DFT results

## KCrF3 in #152
r2SCAN+U results
net magnetic moment μ: 0.80 Bohr magnetons per atom

## Ca6Ag4Zn3 in #65
r²SCAN results
net magnetic moment μ: 0.00 Bohr magnetons per atom

## Au2ReBr6 in #2
r2SCAN+rVV10 results
net magnetic moment μ: 0.00 Bohr magnetons per atom

## Rb3InP2 in #72
r²SCAN results
net magnetic moment μ: 0.00 Bohr magnetons per atom

## Heusler Rh2MnGe
r2SCAN+rVV10 results
net magnetic moment μ: 1.25 Bohr magnetons per atom
experimental value: saturation moment per atom = 1.16 μB (L2_1 Heusler)

## AgFeCl3 in #161
r²SCAN results
net magnetic moment μ: 0.00 Bohr magnetons per atom

## Ba3SnO4(O2) in #65
HSE06 results
net magnetic moment μ: 0.00 Bohr magnetons per atom

## Zr3TaNi2 in #42
PBE results
net magnetic moment μ: 0.00 Bohr magnetons per atom

## YZrO2N in R3m
r²SCAN results
net magnetic moment μ: 0.00 Bohr magnetons per atom

## Hg2SnSe4 in #31
r2SCAN+rVV10 results
net magnetic moment μ: 0.00 Bohr magnetons per atom

## Pd2BeAl in #123
r²SCAN results
net magnetic moment μ: 0.00 Bohr magnetons per atom

## Sr2Bi3 in #52
r²SCAN results
net magnetic moment μ: 0.00 Bohr magnetons per atom

## (NH4)2V2HCl5 in #6
r2SCAN+rVV10 results
net magnetic moment μ: 0.00 Bohr magnetons per atom

## Cs2AuP in #63
PBE results
net magnetic moment μ: 0.00 Bohr magnetons per atom

## NbMn2Co4Al in #123
r²SCAN results
net magnetic moment μ: 1.26 Bohr magnetons per atom

## Hf2Au2In in #136
r²SCAN results
net magnetic moment μ: 0.00 Bohr magnetons per atom

## BaAs2O6 in #227
r²SCAN results
net magnetic moment μ: 0.00 Bohr magnetons per atom

## Cs3CoO4 in I-42m
r2SCAN+U results
net magnetic moment μ: 0.00 Bohr magnetons per atom

## BaSiO2(OH)2 in #43
r²SCAN results
net magnetic moment μ: 0.00 Bohr magnetons per atom

## Cs2HgGeF6 in #225
r²SCAN results
net magnetic moment μ: 0.00 Bohr magnetons per atom

## SbAs2Te3I3 in #12
r2SCAN+rVV10 results
net magnetic moment μ: 0.00 Bohr magnetons per atom

## Cs2RbCaCl5 in Pmc21
r2SCAN+rVV10 results
net magnetic moment μ: 0.00 Bohr magnetons per atom

## CsRb2TaTe5 in P21
r2SCAN+rVV10 results
net magnetic moment μ: 0.00 Bohr magnetons per atom

## Li2Fe5S8 in #12
r²SCAN results
net magnetic moment μ: 0.26 Bohr magnetons per atom

## Zr2Ti3Si4 in #14
r²SCAN results
net magnetic moment μ: 0.00 Bohr magnetons per atom

## Mn6Ir2N in #51
r²SCAN results
net magnetic moment μ: 0.10 Bohr magnetons per atom

## MgO in #109
r2SCAN+U results
net magnetic moment μ: 0.00 Bohr magnetons per atom

## MgGe(BO3)2 in #148
PBE results
net magnetic moment μ: 0.00 Bohr magnetons per atom

## MnTiBr4 in #164
r2SCAN+U+rVV10 results
net magnetic moment μ: 0.00 Bohr magnetons per atom

## foordite (SnNb2O6)
PBE results
net magnetic moment μ: 0.00 Bohr magnetons per atom

## KVHCl2 in #63
r2SCAN+U+rVV10 results
net magnetic moment μ: 0.00 Bohr magnetons per atom

## PbS2O6 in #148
r2SCAN+rVV10 results
net magnetic moment μ: 0.00 Bohr magnetons per atom